When Pt2AuIn (P4/mmm) is calculated with MS1, the electronic density of states near the Fermi level (within about 0.2 eV) is 0.160 states/eV per atom and the average vF is 5.236 10⁵ m/s.

We ran N12 on hexagonal LaAgSb (lanthanum silver antimonide) (P63/mmc, no. 194) and found that its electronic density of states near the Fermi level (within about 0.2 eV) is 0.792 states/eV per atom.

When tetragonal TiTe3 (titanium tritelluride) (P4/mmm, no. 123) is calculated with SCAN, the electronic density of states near the Fermi level (within about 0.2 eV) is 0.464 states/eV per atom, the electron spin polarization in an energy window around EF is 44.56 % and the maximum local spin moment is 1.725 Bohr magnetons.

When hexagonal LaAgAs (lanthanum silver arsenide) (P63/mmc, no. 194) is calculated with optPBE-vdW, the electronic density of states near the Fermi level (within about 0.2 eV) is 0.936 states/eV per atom.

When γ′-NbCo3 is calculated with SCAN, the electronic density of states near the Fermi level (within about 0.2 eV) is 0.671 states/eV per atom and the average vF is 3.102 10⁵ m/s.

We ran HISS+SOC on orthorhombic Ru-Rh-Al compound Ru2RhAl3 (Cmmm, no. 65) and found that its electronic density of states near the Fermi level (within about 0.2 eV) is 0.241 states/eV per atom.

We ran HISS on tetragonal Zr-Pt compound ZrPt8 (I4/mmm, no. 139) and found that its electronic density of states near the Fermi level (within about 0.2 eV) is 0.674 states/eV per atom.

We ran r2SCAN on orthorhombic Pb2GeSi7 (Imm2, no. 44) (in the Sn2GeSi7 lattice) and found that its electronic density of states near the Fermi level (within about 0.2 eV) is 0.043 states/eV per atom.